{"compound": "cubic ceria", "system": "Ce-site Sc (Sc(Ce)), total magnetization (μB): 1 for q = 0, 0 for q = -1", "method": "r²SCAN", "remark": "the host itself traps this carrier about as well; this method missed its lab check", "(0/−) level relative to the valence band maximum [eV]": 0.19, "(0/−) level's depth below the conduction band minimum [eV]": 2.04}
{"compound": "HfZrO4", "space_group": "Pc", "system": "Y on Hf's site next to a vacancy of O, an ordered alloy, in its lowest form at each charge", "method": "HSE", "remark": "not checked against measurements", "(+/0) level relative to the valence band maximum [eV]": 3.88, "pressure coefficient of the (+1/0) charge transition level with respect to the valence band edge [meV/GPa]": -6, "d[EC − ε(+1/0)]/dP [meV/GPa]": 17}
{"compound": "wurtzite gallium nitride", "system": "Mn–N defect pair (Mn(Ga)–N(i)), energetically preferred configuration in each charge state", "method": "r²SCAN", "remark": "not checked against measurements", "(0/−) level relative to the valence band maximum [eV]": 2.08, "pressure coefficient of the (0/-1) charge transition level with respect to the valence band edge [meV/GPa]": 0, "d[EC − ε(0/-1)]/dP [meV/GPa]": 35}
{"compound": "4H-silicon carbide", "system": "N–P defect pair (N(C)–P(C)), energetically preferred configuration in each charge state", "method": "DD-r²SCAN", "remark": "the pair may not be bound; its two charges lie on unlike sites or axes; not checked against measurements", "(2+/+) level relative to the valence band maximum [eV]": 2.71, "pressure coefficient of the (+2/+1) charge transition level with respect to the valence band edge [meV/GPa]": 4, "d[EC − ε(+2/+1)]/dP [meV/GPa]": -1}
{"compound": "o-hafnium oxide", "space_group": "Pca2_1, no. 29", "system": "O self-interstitial (O(i)), total magnetic moment 0 μB for q = +2 and 1 μB for q = +1, metastable configuration at q = +1", "method": "r²SCAN", "remark": "one charge is never the lowest (negative U); this method missed its lab check", "(2+/+) level relative to the valence band maximum [eV]": 1.05, "(2+/+) level's depth below the conduction band minimum [eV]": 3.89}
{"compound": "cubic yttrium oxide", "system": "Ge–Hf defect pair (Ge(Y)–Hf(Y)), energetically preferred configuration in each charge state", "method": "r²SCAN", "remark": "its two charges lie on unlike sites or axes; not checked against measurements", "(0/−) level relative to the valence band maximum [eV]": 3.97, "pressure coefficient of the (0/-1) charge transition level with respect to the valence band edge [meV/GPa]": 27, "d[EC − ε(0/-1)]/dP [meV/GPa]": 0}
{"compound": "an extra Ir atom in amorphous sp²-bonded BN", "system": "mean over cells' lowest sites", "method": "DD-PBE0 on r²SCAN geometries", "remark": "not checked against measurements; the glass is a bond-switching model; the guest binds to a flaw of the glass in some cells; an electronic state is unsure; this method may prefer other sites", "(2+/+) level relative to the valence band maximum [eV]": 1.12}
{"compound": "ZrSiO4", "space_group": "I41/amd", "system": "P on Si's site next to a vacancy of Zr, in its lowest form at each charge", "method": "r²SCAN", "remark": "not checked against measurements", "(−/3−) level relative to the valence band maximum [eV]": 0.90, "pressure coefficient of the (-1/-3) charge transition level with respect to the valence band edge [meV/GPa]": 16, "d[EC − ε(-1/-3)]/dP [meV/GPa]": 11}
{"compound": "IGZO (InGaZnO4)", "space_group": "P2/m, no. 10", "system": "Mg–vacancy defect pair (Mg(Zn)–V(In)), with an ordered cation distribution, In sublattice site surrounded by 6 O at 2.19 Å on average, net spin moment 2 μB when the charge is -1 and 1 μB when it is -2", "method": "r²SCAN", "remark": "the same atoms are lower as another defect; this method missed its lab check", "(−/2−) level relative to the valence band maximum [eV]": 0.43, "(−/2−) level's depth below the conduction band minimum [eV]": 1.36}
{"compound": "diamond-cubic germanium", "system": "C–S defect pair (C(Ge)–S(Ge)), total magnetization (μB): 1 for q = +1, 0 for q = 0", "method": "HISS", "remark": "this method missed its lab check", "(+/0) level relative to the valence band maximum [eV]": 0.50, "(+/0) level's depth below the conduction band minimum [eV]": 0.57}
{"compound": "MgZnSe2", "space_group": "P-4m2", "system": "Ir on Mg's site, an ordered alloy", "method": "HSE", "remark": "spin-orbit coupling matters here, and is left out; less sure for a partly filled d or f shell; the host's gap may be too narrow", "(2+/+) level relative to the valence band maximum [eV]": 0.39, "(2+/+) level's depth below the conduction band minimum [eV]": 2.55, "(+/0) level relative to the valence band maximum [eV]": 1.02, "(+/0) level's depth below the conduction band minimum [eV]": 1.92, "(0/−) level relative to the valence band maximum [eV]": 2.52, "(0/−) level's depth below the conduction band minimum [eV]": 0.43}
{"compound": "an extra Co atom in amorphous Ta2O5", "system": "mean over cells' lowest sites", "method": "r²SCAN", "remark": "not checked against measurements; a learned potential made the glass", "(3+/2+) level relative to the valence band maximum [eV]": 0.93, "(2+/+) level relative to the valence band maximum [eV]": 2.87}